Calculations on the reaction Ru(Me-amd)2(CO)2(g) + 10 H2O(g) → Ru(s) + 6 CO2(g) + 4 HCN(g) + 17 H2(g) (Me-amd: N,N'-dimethylacetamidinate) with r²SCAN+rVV10//rev-vdW-DF2 (remark: this method missed its lab check, putting depositions too far uphill) yield a ΔE_elec of reaction of 13.37 eV, a free energy change of the reaction at 200 °C, 1 bar of each gas of 0.72 eV, a free energy change of the reaction at 300 °C, 1 bar of each gas of -1.19 eV and a free energy change of the reaction at 400 °C, 1 bar of each gas of -3.14 eV.